Calculated properties

Calculations on H2O adsorbed on amorphous Si3N4 with 4.3 F and 4.3 NH per nm² (coverage 0.86 per nm², intact) with r2SCAN+rVV10 (remark: one small patch, and a learned potential made the glass; the surface is metastable, as it has a lower form; at best metastable, as a reacted form is lower in r2SCAN+rVV10) yield a N-H(surf)···O hydrogen bond length (shortest, H···O) of 1.86 Å and a largest change in O-H bond length on adsorption of 0.014 Å.